Ba2HfO6Zr (P4/mmm, No. 123) was studied in vdW-DF-C09 (remark: doubtful: it includes the strain energy of another functional's geometry), where its formation energy equals -3.79 eV per atom. Within MACE-MPA-0+D3(BJ) (machine-learned potential), S4TiZr (P2_1/m, No. 11) is found to have a formation energy of -1.46 eV per atom. Within SCAN, H2HgO4Sn (Pmc2_1, No. 26) (remark: doubtful: it includes the strain energy of another functional's geometry) is found to have a formation energy of -1.15 eV per atom. LaRe3Si2 (P6/mmm, No. 191) was studied in DFT-r2SCAN (remark: doubtful: it includes the strain energy of another functional's geometry), where its formation energy equals -0.25 eV per atom. Within PET-OMat-S (machine-learned potential), HfRu4Si4Ti (P4/mmm, No. 123) is found to have a formation energy of -0.61 eV per atom. Within DFT-PBE, PdPt2Te3 (Cmc21) (remark: doubtful) is found to have a formation energy of -0.22 eV per atom. Within DFT-PBEsol, C2Re5ScSn2 (I4/mmm, No. 139) is found to have a formation energy of 0.32 eV per atom. HfIr3 (Pm-3m, No. 221) was studied in DFT-PBE, where its formation energy equals -0.76 eV per atom. Within DFT-r2SCAN, FeMgO2 (R-3m, No. 166) (remark: doubtful: it includes the strain energy of another functional's geometry) is found to have a formation energy of -2.08 eV per atom. SC16 AsGa (Pa-3, No. 205) was studied in DFT-PBEsol (remark: doubtful: it includes the strain energy of another functional's geometry), where its formation energy equals -0.19 eV per atom. In experiments on AsGa (F-43m), the formation enthalpy is -71 kJ/mol (298 K). Within revPBE, AsIPbSr (Pmm2, No. 25) (remark: doubtful: it includes the strain energy of another functional's geometry) is found to have a formation energy of -0.71 eV per atom. alpha-Si3Ta5 (I4/mcm, No. 140) (initialized in the I4/mcm phase) was studied in MACE-MPA-0 (machine-learned potential), where its formation energy equals -0.62 eV per atom. As measured, it has a formation enthalpy of -76 kcal/mol (298 K).